We ran AM05 on Ba2LaNbO6 (C2/m, #12) (-2.4% biaxial strain parallel to (010), zero out-of-plane strain) and found that its computed direct band gap is 3.215 eV.
We ran PBEsol on ZnS (zinc sulfide) (P63mc, #186) ((0001) in-plane biaxial strain of +1.6%) and found that its hole effective mass (harmonic mean over directions) is 0.364 m₀, its energy difference ΔE with respect to the unstrained lattice is 4.254 meV atom⁻¹ and its ⟨σ∥⟩ (tension positive) is 2.453 GPa. As measured, unstrained ZnS (phase not stated) has a hole mass of 0.59 m_e.